Mg11BeSi12As24 (P1)
functional: r2SCANh
cell volume per atom: 22.9 Å³ per atom

monoclinic Sr₅Si₂N₆ (C2/c, no. 15)
functional: DFT (r2SCAN)
cell volume per atom: 16.6 Å³ per atom

HgSi2O4 (R-3m)
functional: hybrid DFT (HSE06)
cell volume per atom: 18.9 Å³ per atom

La16CuAu23Al7I (P1)
functional: DFT (r2SCAN)
cell volume per atom: 24.3 Å³ per atom

LiInN (P-3m1)
functional: DFT (r2SCAN)
cell volume per atom: 13.2 Å³ per atom

V3Re4N5 (P-6m2)
functional: DFT (PBEsol)
cell volume per atom: 9.8 Å³ per atom

monoclinic NaGdNiWO₆ (P2₁, no. 4)
functional: hybrid DFT (HSE06)
cell volume per atom: 11.5 Å³ per atom

orthorhombic Ba₂NiRhP₂ (Cmc2₁, no. 36)
functional: DFT (r2SCAN)
cell volume per atom: 23.6 Å³ per atom

V4B11 (Cmmm), no spin
functional: DFT (r2SCAN)
cell volume per atom: 7.8 Å³ per atom

orthorhombic TlNdO₃ (Ibca, no. 73)
functional: DFT (r2SCAN)
cell volume per atom: 16.2 Å³ per atom

VW4Ge3 (I4/mcm)
functional: DFT (r2SCAN)
cell volume per atom: 14.7 Å³ per atom

monoclinic Mo₃OsPt₂ (P2₁/m, no. 11)
functional: DFT (r2SCAN)
cell volume per atom: 15.0 Å³ per atom

tetragonal ordered GaSb₀.₅P₀.₅ (I4̄2d, no. 122)
functional: hybrid DFT (HSE06)
cell volume per atom: 24.2 Å³ per atom

Fe6Ga2N (Fm-3m)
functional: DFT (r2SCAN)
cell volume per atom: 11.6 Å³ per atom

rhombohedral TlFe(BO₃)₂ (R3̄, no. 148)
functional: hybrid DFT (HSE06)
cell volume per atom: 10.1 Å³ per atom

tetragonal ZnGa₂GeP₄ (I4̄, no. 82), NM calculation
functional: DFT (r2SCAN)
cell volume per atom: 20.1 Å³ per atom

rhombohedral Li₇Ag₂Ta₁₅O₄₄ (R3, no. 146)
functional: DFT (r2SCAN)
cell volume per atom: 12.0 Å³ per atom

tetragonal ZnTiNb₂O₈ (P4̄m2, no. 115)
functional: DFT (r2SCAN)
cell volume per atom: 12.6 Å³ per atom

tetragonal CdZn₂BeTe₄ (I4̄, no. 82)
functional: r2SCAN+rVV10
cell volume per atom: 28.1 Å³ per atom

tetragonal Ni₂RhCu (P4/mmm, no. 123)
functional: DFT (r2SCAN)
cell volume per atom: 11.7 Å³ per atom

Ba2O (Pa-3)
functional: DFT (r2SCAN)
cell volume per atom: 27.7 Å³ per atom

orthorhombic Mo₃Ga₂Ge₄ (Fdd2, no. 43)
functional: r2SCAN+rVV10
cell volume per atom: 15.0 Å³ per atom

cubic BaLaAlTiO₆ (F4̄3m, no. 216)
functional: DFT (r2SCAN)
cell volume per atom: 11.8 Å³ per atom

rhombohedral La₃YRu₆Os₂ (R3̄m, no. 166)
functional: DFT (r2SCAN)
cell volume per atom: 18.7 Å³ per atom

zinc-blende aluminium phosphide
functional: r2SCAN+rVV10
cell volume per atom: 20.4 Å³ per atom

monoclinic AlHfTaN₄ (P2₁/c, no. 14)
functional: DFT (r2SCAN)
cell volume per atom: 10.4 Å³ per atom

PtIn (P6/mmm)
functional: DFT (r2SCAN)
cell volume per atom: 20.5 Å³ per atom

Al3SbO7 (P-1)
functional: DFT (r2SCAN)
cell volume per atom: 9.6 Å³ per atom

La4Mn3O12 (C2/m)
functional: DFT (r2SCAN)
cell volume per atom: 11.9 Å³ per atom

rhombohedral CsY₃Hf₂O₉ (R3̄m, no. 166)
functional: r2SCAN+rVV10
cell volume per atom: 14.5 Å³ per atom

monoclinic Mg₄Ta₆Mo₆Ga₂C₉ (C2/m, no. 12)
functional: DFT (r2SCAN)
cell volume per atom: 13.6 Å³ per atom

trigonal Hf₃Tl₂C₂ (P3̄m1, no. 164)
functional: DFT (r2SCAN)
cell volume per atom: 17.7 Å³ per atom